Simulation summary

compound & space group & case & functional & result & experiment \\
\hline
4H-silicon carbide & - & +2.4% strain along the [11$\bar{2}$0] axis, no transverse cell relaxation & HSE06+BSE & n(589 nm) with excitonic effects 2.720 & unstrained SiC (4H, P63mc): refractive index = 2.6 \\
ordered Cs$_{0.5}$K$_{0.25}$Rb$_{0.25}$AuSe & Imm2 & +2% strain along the [100] axis, no transverse cell relaxation & r2SCAN & orientationally averaged electronic relative permittivity ε$_r$,∞ 4.264; static refractive index n(0) averaged over directions 2.065 & - \\